Simulation summary

CdAg2 (Fd-3m) | PBE | density 9.013 g/cm³ | mean distance to the nearest neighbour 2.935 Å | lattice constant a 7.850 Å | mean distance from the Cd site to its 16 nearest neighbours 3.290 Å
ZnPb (Pmma) | PBEsol | density of states within about 0.2 eV of the Fermi level 0.422 states/eV per atom | mean Fermi velocity 10.60 10⁵ m/s